DFT results

We ran revTPSS on MgO₂ [I4₁/amd] (remark: doubtful: it includes the strain energy of another functional's geometry) and found that its energy relative to the Pa3̄ phase is 966.6 meV atom⁻¹.
We ran PBEsol on rutile MgF2 [P42/mnm] and found that its energy relative to the Pa3̄ phase is -54.12 meV atom⁻¹.
We ran rSCAN on PtBi₂ [P31m] (remark: doubtful: it includes the strain energy of another functional's geometry) and found that its energy relative to the Pa3̄ phase is 33.09 meV atom⁻¹.
When MnTe2 [P63/mmc] is calculated with LDA (remark: doubtful), the energy relative to the Pa3̄ phase is 34.41 meV atom⁻¹.